r²SCAN+rVV10 gives the reaction Co(CO)3(NO) → Co(CO)3* + NO* on clean (111) facet of Cu (supercell area of 0.88 nm²) (remark: this method missed its lab check on barriers; a structure isn't fully relaxed) an activation energy E<sub>a</sub> referenced to the adsorbed state of 0.35 eV and a transition-state energy relative to the separated reactants of -0.76 eV.